First-principles data

At the PBE+D3(BJ) level, a neutral S vacancy (V_{S}) (site 2 of 5) in trigonal ordered Hf₀.₆Zr₀.₄S₂ [P3̄m1] (45-atom cell) (remark: doubtful: the moment doesn't fit the electron count, so bands are partly filled on this k-mesh) shows a net magnetic moment of the simulation cell (spin only) of 1.565 μ_B and a largest atomic spin magnetic moment of 0.277 μ_B.
According to r2SCAN, a neutral Al vacancy (V_{Al}) (site 2 of 3) in rhombohedral ScAl₅N₆ [R3] (24-atom cell) has a net magnetic moment of the simulation cell (spin only) of 3.001 μ_B.
According to revPBE, the (10-10) surface of hcp Al [P63/mmc] (12.4 Å film) has a density of electronic states g(E) within roughly 0.4 eV on either side of the Fermi level of 0.481 states/eV per atom.
At the HSE06 level, Ge at the Al position (Ge_{Al}) (site 1 of 3) in tohdite (HAl₅O₈) (1 in 10) shows a calculated largest eigenvalue gap in the neighborhood of the Fermi level of 3.441 eV and a calculated energy gap between occupied and unoccupied states of 0.000 eV.
At the AM05 level, a 2D form of In₅GaTe₆ shows a ΔHf of -0.3 eV atom⁻¹.
At the PBE level, the (100) surface plane of tetragonal HfO₂ (7.2 Å film) shows an ionization energy of 5.9 eV.
According to PBEsol, the (100) surface plane of orthorhombic MgNi₂P [Pnma] (6.4 Å film) has a vacuum work function of 3.6 eV.
According to PBE+D4, the (101̄0) surface plane of hexagonal ZnTe [P6₃mc] (12.4 Å film) has an ionization energy of 4.3 eV. When ZnTe (F-43m) is measured, the ionisation energy is 5.79 eV.
At the PBEsol level, monoclinic K₂TaNbS₆ [Pm] shows a ρ of 3.975 g/cm³, an average nearest-neighbor distance of 2.500 Å, a mean separation ⟨d⟩ between niobium and its 3 closest neighbors of 2.278 Å and a mean separation ⟨d⟩ between tantalum and its 3 closest neighbors of 2.289 Å.
According to PET-OMat-S (machine-learned potential), Al substituting for Mg (next to 1 S and 3 Te) in Mg3S2Te [P3m1] (1 in 12) has a ΔE_sub of 1.3 eV.
According to PW91, rock-salt MgO has a calculated lowest direct bandgap of 4.488 eV. In experiments on it, the band gap is 7.77 eV (rocksalt, 300 K).
At the PET-OMat-S (machine-learned potential) level, the (100) surface of TiVO4 [I-4m2] (5.7 Å film) shows a surface energy of 0.6 J/m².
According to r2SCAN, a neutral H interstitial in Pt [Fm-3m] (27-atom cell) has a density of electronic states g(E) within roughly 0.4 eV on either side of the Fermi level of 1.415 states/eV per atom.
According to PBEsol, orthorhombic Mo₂Pt₃Pd [Pmm2] has an a of 2.740 Å, a length of lattice vector b of 3.924 Å, a c of 8.232 Å, a ρ of 16.57 g/cm³, an average nearest-neighbor distance of 2.710 Å and a shortest interatomic contact of 2.687 Å.
According to PET-OMat-S+D3(BJ) (machine-learned potential), a neutral Se vacancy (V_{Se}) (next to 1 Mo and 2 W) in monoclinic W₂MoS₄Se₂ [Cm] (27-atom cell, from the pure elements) has a formation enthalpy of 3.0 eV.
According to BLYP, N at the O position (N_{O}) (site 3 of 3) in orthorhombic HfSn₃O₈ [C222] (12.5% N) has a calculated largest eigenvalue gap in the neighborhood of the Fermi level of 1.036 eV and a calculated energy gap between occupied and unoccupied states of 1.036 eV.
According to PBEsol, In at the Ge position (In_{Ge}) in orthorhombic LiGe₂N₃ [Cmc2₁] (1 in 12) has a net magnetic moment of the simulation cell (spin only) of 1 μ_B and a largest atomic spin magnetic moment of 0.292 μ_B.
At the AM05 level, a thin (001)-oriented layer of InTe (about 9 Å thick, with Ga for the outermost In) (remark: doubtful) shows a vacuum work function of 4.4 eV.
According to PBEsol, hexagonal Zr₃Zn [P6₃/mmc] has a mean atomic volume of 20 Å3/atom.
At the LAK level, neutral Te on the Sn site (Te_{Sn}) (next to 3 S and 3 Te) in trigonal ordered SnS₁.₅Te₀.₅ [P3m1] (24-atom cell, from the pure elements) (remark: doubtful: it includes the strain energy of another functional's geometry) shows a formation enthalpy of 1.2 eV.
At the PBEsol level, the (100) surface plane of ferroelectric orthorhombic ZrO₂ (5.3 Å film) shows an EA of 3.7 eV. In the lab, ZrO2 (phase not stated) shows an electron affinity of 2.07 eV.
According to LDA, the (010) surface plane of monoclinic ordered Mg₀.₅Zn₀.₅O [Cm] (8.3 Å film) has an ionization energy of 5.8 eV.
According to PBE+D3(BJ), a 2D form of 3R-NbSe₂ [R3m] (4 layers) (remark: doubtful: the k-mesh, or the interpolation on it, may be too coarse) has a density of electronic states g(E) within roughly 0.2 eV on either side of the Fermi level of 0.872 states/eV per atom.
According to LDA, a 2D form of rhombohedral ScSbSe₂Te [R3m] (2 layers) (remark: doubtful) has a vacuum work function of 4.0 eV.